Calculated properties

Calculations on cubic Laves phase LaAl2 (Fd-3m, No. 227) with DFT-r2SCAN yield an elastic constant (C11) of 147 GPa, an elastic constant (C12) of 31.6 GPa and an elastic constant (C44) of 43.0 GPa. Experiment gives it a C11 of 144 GPa.

With DFT-r2SCAN, we obtain for Sr6Pt11Sn12 (Ibam) a mean Bader basin volume (Sr) of 19.0 Å³, a mean Bader basin volume (Pt) of 27.3 Å³ and a mean Bader basin volume (Sn) of 22.3 Å³.

With r²SCAN+rVV10, we obtain for CsGdHgSe3 (Cmcm, No. 63) a nearest neighbours (Hg–Se) of 2.60 Å, a nearest neighbours (Gd–Se) of 2.93 Å and a nearest neighbours (Cs–Se) of 3.60 Å.

Calculations on NbMnPt2 (P4/mmm, No. 123) with DFT-r2SCAN yield an electrons per atom (filled shells, Nb 4d) of 4.2, a band centre from the Fermi level (filled shells, Nb 4d) of -3.32 eV, an electrons per atom (filled shells, Mn 3d) of 5.7, a band centre from the Fermi level (filled shells, Mn 3d) of -2.80 eV, an electrons per atom (filled shells, Pt 5d) of 8.9 and a band centre from the Fermi level (filled shells, Pt 5d) of -4.38 eV.